Formula  Space group  System  Functional  Near-Fermi-level density of states (DOS, window half-width ≈ 0.4 eV) [states/eV per atom]
CN<sub>3</sub>Ti<sub>3</sub>V  R3m, rhombohedral  boron replacing nitrogen (B<sub>N</sub>) (site 2 of 3), sublattice concentration 1/12  r²SCAN  0.408